Computed values

r²SCAN run on Al₁₂Ga₃Zn in P4/mmm, neutral N at an interstitial site (Nᵢ), 32-atom cell, from the pure elements finished: formation energy = -0.53 eV